DFT results

r2SCAN run on α-magnesium hydride (space group No. 136), (100) surface, outermost layer H, subsurface Mg, from the bulk band edges finished: ionisation energy = 6.95 eV
r2SCAN run on SrCu2GeS4 (space group No. 154), (10-10) surface, outermost layer S, subsurface Cu, from the bulk band edges finished: ionisation energy = 4.87 eV
r2SCAN+U run on Ca2MnTaO6 (space group No. 11), (010) surface, outermost layer 2 O, subsurface MnTa, from the bulk band edges finished: ionisation energy = 5.32 eV
HSE06 run on Sr2TaMoO6 (space group No. 87), (110) surface, outermost layer Sr2O2, subsurface O, from the bulk band edges finished: ionisation energy = 2.52 eV